DFT results

formula & space group & system & method & V/N [Å^3/atom] \\
\hline
Zr-Au-Al compound ZrAuAl & P6$_{3}$/mmc, No. 194 & uniaxially strained by +1.5% along [11$\bar{2}$0] & GGA-PBEsol & 18.0 \\